## tetragonal PtLa2BaO5 (#127), hole trapped by its own lattice distortion
r2SCAN meta-GGA results
trapping energy: 0.37 eV
level above valence band: 1.04 eV
distortion energy: 0.67 eV
hopping barrier: 0.17 eV